{"compound": "orthorhombic La9Ni5O19", "space_group": "Fmm2, orthorhombic", "method": "r2SCAN+U", "largest site-resolved magnetic moment [μ_B]": 1.61, "net magnetization [T]": 0.00, "ferromagnetic stabilization energy relative to the lowest competing magnetic order [meV per magnetic atom]": -5}
{"compound": "ecandrewsite (ZnTiO3)", "system": "(0001) surface", "method": "HSE06, as a correction to r2SCAN", "E_vac − E_C (HSE06) [eV]": 2.55, "HSE06 ionization potential [eV]": 7.33}
{"compound": "monoclinic RbTaSBr4", "space_group": "C2, monoclinic", "method": "HSE06+D3", "theoretical band gap [eV]": 2.87}
{"compound": "cubic MgAuIn", "space_group": "F-43m, cubic", "method": "r²SCAN", "V/N [A^3/atom]": 22.4}
{"compound": "Bi4SiTe7", "space_group": "P-3m1", "method": "HSE06", "theoretical direct gap E_g^dir [eV]": 0.97, "bandgap calculated with spin–orbit coupling (SOC) [eV]": 0.00}
{"compound": "tetragonal LaAg5F8(310)", "space_group": "I-4m2, tetragonal", "method": "r²SCAN", "remark": "perhaps lowered by a distortion", "surface energy σ [J/m2]": 0.44}
{"compound": "FeNi4", "space_group": "I4/m", "system": "(121) surface", "method": "r²SCAN", "r²SCAN ΔE_ads(F) [eV]": -0.694}
{"compound": "trigonal CaMgPt2P2(010)", "space_group": "P-3m1, trigonal", "method": "r²SCAN", "remark": "perhaps lowered by a distortion", "surface energy σ [J/m2]": 0.91}
{"compound": "orthorhombic Ba2Sc2O5", "space_group": "Ima2, orthorhombic", "method": "HSE06", "theoretical direct gap E_g^dir [eV]": 4.31, "mass density [g/cc]": 5.05, "formation energy with respect to competing phases [meV atom⁻¹]": 23}
{"compound": "monoclinic CuScW2O8", "space_group": "P2/c, monoclinic", "method": "r²SCAN", "heat of formation [eV per atom]": -2.42}
{"compound": "Na3BiNi2O6", "space_group": "C2/m", "method": "r2SCAN+U", "bulk elastic modulus [GPa]": 111}
{"compound": "Ti8GeSi7", "space_group": "P-1", "system": "interstitial N", "method": "r²SCAN", "binding energy of an extra nitrogen atom to the host lattice [eV]": -0.40, "volume occupied by a single inserted N atom [Å³]": 6.0, "net cell magnetic moment change ΔM for one added N atom [μ_B]": 0.00}